{"formula": "SrLi2Se2", "sg": "P-3m1", "xc": "PET-OMat-S (machine-learned potential)", "lowest optical phonon at the zone centre (negative if imaginary) [cm⁻¹]": 98.19}
{"formula": "Ge2TiF8", "sg": "C2/m", "xc": "HSE06 hybrid DFT", "computed band gap [eV]": 3.8}
{"formula": "LuNbS4", "sg": "C2/c", "xc": "r²SCAN+SOC", "computed band gap [eV]": 0.5}
{"formula": "InMg2", "sg": "Immm", "xc": "DFT (PBEsol)", "volume [Å³ per atom]": 22}
{"formula": "Ga2Ag2La", "sg": "I4/mmm", "xc": "SOGGA", "volume [Å³ per atom]": 20}
{"formula": "Na3PTe4", "sg": "I-43m", "xc": "SevenNet-l3i5 (machine-learned potential)", "formation energy [eV per atom]": -0.6}
{"formula": "Ge2In2Te5", "sg": "P-3m1", "xc": "LAK", "density of states within about 0.2 eV of the Fermi level [states/eV per atom]": 0.215}
{"formula": "KNaTe", "sg": "F-43m", "xc": "DFT (PBEsol)", "lowest optical phonon at the zone centre (negative if imaginary) [cm⁻¹]": 109.9, "mean electronic relative permittivity": 3.978, "long-wavelength refractive index (mean over directions)": 1.994, "birefringence (extraordinary less ordinary index)": 0.000}
{"formula": "Co3FeCe2P4", "sg": "C222", "xc": "DFT (PBEsol)", "magnetic moment [μB per atom]": 0.2}
{"formula": "zinc monosulfide", "sg": "P3m1", "case": "under biaxial strain of +1% in the (10-10) plane", "xc": "HSE06 hybrid DFT", "lowest optical phonon at the zone centre (negative if imaginary) [cm⁻¹]": 27.54}
{"formula": "Sb4Se4BrCl3", "sg": "P3m1", "case": "under uniaxial strain of -3.6% in the [1-100] direction", "xc": "r²SCAN+D3(BJ)", "lowest optical phonon at the zone centre (negative if imaginary) [cm⁻¹]": 12.32}
{"formula": "B2PSb", "sg": "R3m", "xc": "DFT (PBEsol)", "volume [Å³ per atom]": 15}
{"formula": "GaAg", "sg": "P-6m2", "xc": "HSE03", "computed band gap [eV]": 0.0}
{"formula": "TaHf2CN2", "sg": "I4mm", "xc": "vdW-DF3-opt1", "volume [Å³ per atom]": 11}
{"formula": "Ga5P2As2Sb", "sg": "I-4m2", "xc": "DFT-LDA", "hole mass (harmonic mean over directions) [m_e]": 0.109}
{"formula": "GaAu2Sr", "sg": "R-3m", "xc": "r2SCAN meta-GGA", "density [g/cm³]": 9.652, "mean distance to the nearest neighbour [Å]": 2.838, "lattice constant a [Å]": 4.510, "lattice constant c [Å]": 16.15, "mean distance from the Ga site to its 6 nearest neighbours [Å]": 2.678}